Computed values

Crystal  Space group  Case  Theory  Remark  Result
1T-PtSe2  P-3m1  temperature: 300, mass of: Pt, mass: 79.0  Boltzmann equation in r2SCAN+rVV10, with Pt's mass set to 79  relaxed again to a c axis 11% longer than its try's  mean width of the phonons, as a share of their frequency, at 300 K by the Boltzmann equation in r2SCAN, with one element's mass changed 0.30 %; share of the lattice thermal conductivity that is tunnelling between modes at 300 K by the Boltzmann equation in r2SCAN, with one element's mass changed 0.00 %; share of the heat-carrying phonons' scattering that is by four-phonon collisions at 300 K by the Boltzmann equation in r2SCAN, with one element's mass changed 3.0 %; free path beyond which half of the heat is carried at 300 K by the Boltzmann equation in r2SCAN, with one element's mass changed 72.2 nm
Rb₂S  Pnma, no. 62  -  r2SCAN+rVV10  -  net magnetic moment 0.00 μB/atom